First-principles data

AgIn (P4/mmm) (+1% (100) biaxial strain, out-of-plane dimension fixed) was studied in DFT-PBEsol, where its mean distance to the nearest neighbour equals 3.041 Å, its shortest distance from Ag to its first shell of neighbours equals 3.041 Å and its longest distance from Ag to its first shell of neighbours equals 3.107 Å.
delta-tungsten monocarbide (using the WN cell parameters) was studied in DFT-PBEsol, where its mean distance to the nearest neighbour equals 2.185 Å and its mean distance from the C site to its 6 nearest neighbours equals 2.185 Å.